Calculated properties

We ran SG4 on trigonal InGeP (space group P3m1) ((0001) biaxial strain, ε = -1.5%) and found that its calculated smallest direct gap is 0.173 eV.